- As3 N5 [Imm2]: r²SCAN+rVV10 volume 11.2 Å³ per atom
- Ga1 In5 P6 [Pm], ε = -4.5% along [010], all other strain components zero: PET-OMat-S+D3(BJ) (machine-learned potential) energy relative to the unstrained cell 19.04 meV/atom, uniaxial stress, positive in tension -5.717 GPa
- Cd1 I4 Pb1 [R-3m]: r²SCAN+rVV10 (remark: without LO-TO splitting) highest zone-center phonon 139 cm⁻¹
- Ge5 Hf1 N8 [Pm]: DFT (PBEsol) (remark: doubtful) hole mass (harmonic mean over directions) 1.446 m_e
- Nb1 O6 Sc2 Sr1 [R32], at 6 gigapascals: DFT (PBEsol) lattice constant a 5.575 Å, lattice constant c 13.33 Å, density 5.087 g/cm³, mean distance to the nearest neighbour 1.992 Å, shortest distance from Sc to its first shell of neighbours 1.973 Å, longest distance from Sc to its first shell of neighbours 2.171 Å
- Mo1 Ti1 [Cmmm]: DFT (PBE) lattice constant a 3.178 Å, lattice constant b 4.667 Å, lattice constant c 4.300 Å, density 7.489 g/cm³, mean distance to the nearest neighbour 2.673 Å, shortest distance from Ti to its first shell of neighbours 2.673 Å
- C1 N2 Nb3 [C2/m]: DFT (r2SCAN) formation energy -1.01 eV per atom
- ordered Ge0.5Si0.5O2 [C222_1]: DFT (PBEsol) lattice constant a 7.075 Å, lattice constant b 7.080 Å, lattice constant c 7.013 Å, density 3.114 g/cm³, mean distance to the nearest neighbour 1.649 Å